According to r²SCAN, an O vacancy decorated with NH near the interface of amorphous HfO$_{2}$ on amorphous InGaZn$_{4}$O$_{7}$ (0.6 Å into the amorphous InGaZn4O7 from interface 1) (remark: one site in one model; the passivant doesn't stay bonded at the defect; this method missed its lab check) has a O-H bond length (charge state +4) of 0.973 Å, a harmonic O-H stretch wavenumber (charge state +4) of 3610 cm-1, an anharmonic O-H stretch wavenumber (charge state +4) of 3419 cm-1, a harmonic O-D stretch wavenumber (charge state +4) of 2628 cm-1 and an anharmonic O-D stretch wavenumber (charge state +4) of 2526 cm-1.

According to r²SCAN, In-site Sn with added H close to the a-HfO$_{2}$/a-In$_{3}$GaZn$_{2}$O$_{8}$ interface (3.1 Å into the amorphous In3GaZn2O8 from interface 1) (remark: one site in one model; this method missed its lab check) has a O-H bond length (charge state +2) of 0.981 Å, a harmonic O-H stretch wavenumber (charge state +2) of 3447 cm-1, an anharmonic O-H stretch wavenumber (charge state +2) of 3192 cm-1, a harmonic O-D stretch wavenumber (charge state +2) of 2509 cm-1 and an anharmonic O-D stretch wavenumber (charge state +2) of 2375 cm-1.